GaInMg2O5 [P63/mmc, #194] by PBE => E_form -2.17 eV/atom
ordered PbTe0.5S0.5 [R-3m, #166] by r2SCAN => mean atomic volume 30.5 Å³/atom
W7Ta [C2/m, #12] by BLYP => D(E) averaged from about 0.2 eV below to about 0.2 eV above E_F 0.415 states/eV per atom
W2Mo2Se7Te [P3m1], +2% biaxial strain in the (0001) plane by PBE+D3(BJ) => mean atomic volume 21.0 Å³/atom
MoTiCaO6 [P312, #149] by r2SCAN (remark: doubtful) => orientationally averaged effective hole mass (harmonic average) 2.011 m0
CaZn2Si2 [Imm2] by PBE => mean atomic volume 18.5 Å³/atom
WNbSi4 [Amm2, #38], biaxially strained by +0.75% in the (010) plane by PBE => longest Nb bond length in the first coordination shell 2.761 Å, strain component in the direction normal to (010) -0.694 %
orthorhombic IrSi by LDA => D(E) averaged from about 0.4 eV below to about 0.4 eV above E_F 0.364 states/eV per atom
ordered Zr0.75Hf0.25O2 [R-3m, #166], under an applied pressure of 10 GPa by PBEsol => length of lattice vector a 3.532 Å, lattice parameter c 34.61 Å, ρ 7.728 g cm⁻³, avg. NN distance r_NN 2.157 Å, shortest bond length from Zr to its first coordination sphere 2.165 Å, longest Zr bond length in the first coordination shell 2.173 Å
Al2Zn2O5 [P63/mmc, #194] by revPBE => orientationally averaged effective hole mass (harmonic average) 1.173 m0
Al2YN3 [Immm, #71] by r2SCAN => mean atomic volume 10.6 Å³/atom
cubic TiSrO3, uniaxial strain ε = +3% along [111] by rSCAN => orientationally averaged effective hole mass (harmonic average) 1.219 m0
cubic perovskite VSrO3, FM ordering by SCAN (remark: doubtful) => total magnetic moment per atom 0.20 μ_B/atom
GaAlAsSb [Cm] by PBE+D3(BJ) => theoretical lowest direct bandgap 0.317 eV
Nb2VN3 [Immm], at 3 GPa by PBEsol => total magnetic moment per atom 0.14 μ_B/atom
zinc-blende CdS [F-43m, #216] by PBE => ρ 4.609 g cm⁻³, avg. NN distance r_NN 2.566 Å, length of lattice vector a 5.927 Å, average of the 4 shortest interatomic distances from the Cd site 2.566 Å [expt.: density 4.82 g/cm³ (cubic), a = 5.833 Å (zincblende)]